Task: estimate the DFT (r2SCAN) result for Sc6FeP2 [Pmc21].
Answer: net magnetization 0.16 T and spin polarisation P(E<sub>F</sub>) 35 %

Q: What does r²SCAN+rVV10 give for C<sub>18</sub>H<sub>18</sub>Cu<sub>3</sub>N<sub>18</sub>Na<sub>2</sub>O<sub>6</sub> [P-1]?
A: The net magnetization is 0.050 T.

Task: estimate the r²SCAN+U result for Ba<sub>2</sub>F<sub>8</sub>V [C2/m].
Answer: net magnetization 0.069 T

Q: What does DFT (r2SCAN) give for SrCu2BS4 [I-42m]?
A: The net magnetization is 0.034 T and the spin polarisation P(E<sub>F</sub>) is -10 %.

Task: estimate the r²SCAN+U result for Mn<sub>5</sub>NbO<sub>24</sub>P<sub>6</sub> [P1].
Answer: net magnetization 0.15 T

Q: What does DFT (r2SCAN) give for Sr6PtZn2 [P21/c]?
A: The net magnetization is 0.008 T and the spin polarisation P(E<sub>F</sub>) is 0.0 %.

Q: What does DFT (r2SCAN) give for Cs2LiPuF6 [Fm-3m]?
A: The net magnetization is 0.33 T.

Task: estimate the DFT (r2SCAN) result for Co<sub>3</sub>Mn<sub>5</sub> [Cmmm].
Answer: net magnetization 1.67 T and spin polarisation P(E<sub>F</sub>) 87 %

Q: What does r²SCAN+U give for FeIrMgO<sub>6</sub> [P-31c]?
A: The net magnetization is 0.38 T and the spin polarisation P(E<sub>F</sub>) is -85 %.

Q: What does DFT (r2SCAN) give for CuO<sub>7</sub>P<sub>2</sub>Pd [C2/c]?
A: The net magnetization is 0.087 T.

Q: What does r²SCAN+U give for CoLu<sub>2</sub>O<sub>14</sub>S<sub>2</sub>Te<sub>2</sub> [P-1]?
A: The net magnetization is 0.12 T.

Q: What does DFT (r2SCAN) give for SrCuMnS3 [P21/m]?
A: The net magnetization is 0.40 T and the spin polarisation P(E<sub>F</sub>) is 95 %.

Task: estimate the r²SCAN+rVV10 result for AgCl<sub>6</sub>LiPu [P-31c].
Answer: net magnetization 0.21 T

Task: estimate the DFT (r2SCAN) result for Fe<sub>2</sub>Pt<sub>2</sub>V [C2/m].
Answer: net magnetization 0.75 T and spin polarisation P(E<sub>F</sub>) -15 %

Task: estimate the DFT (r2SCAN) result for CrNi<sub>5</sub>Rh<sub>2</sub> [Pbam].
Answer: net magnetization 0.24 T and spin polarisation P(E<sub>F</sub>) -69 %

Task: estimate the r²SCAN+rVV10 result for ordered RuBr<sub>1.5</sub>Cl<sub>1.5</sub> [Pm].
Answer: net magnetization 0.041 T and spin polarisation P(E<sub>F</sub>) -56 %

Task: estimate the DFT (r2SCAN) result for eta-Nb3Fe3N [Fd-3m].
Answer: net magnetization 0.87 T and spin polarisation P(E<sub>F</sub>) 89 %

Task: estimate the r²SCAN+U result for Co<sub>2</sub>MnNa<sub>2</sub>O<sub>6</sub> [C2/m].
Answer: net magnetization 0.31 T

Q: What does DFT (r2SCAN) give for Co<sub>9</sub>NbV<sub>2</sub> [P4/mmm]?
A: The net magnetization is 0.48 T and the spin polarisation P(E<sub>F</sub>) is -91 %.

Q: What does r²SCAN+rVV10 give for Cl<sub>8</sub>InPuSn<sub>2</sub> [P-1]?
A: The net magnetization is 0.16 T.

Task: estimate the DFT (r2SCAN) result for EuBO3 [P-1].
Answer: net magnetization 1.18 T

Q: What does DFT (r2SCAN) give for Ga<sub>2</sub>NiY<sub>3</sub> [Pnma]?
A: The net magnetization is 0.029 T and the spin polarisation P(E<sub>F</sub>) is -10 %.

Task: estimate the DFT (r2SCAN) result for Cr<sub>3</sub>SSe<sub>3</sub> [Cm].
Answer: net magnetization 0.86 T and spin polarisation P(E<sub>F</sub>) 100 %

Task: estimate the r²SCAN+U result for RbBaMoF6 [P-31c, trigonal].
Answer: net magnetization 0.20 T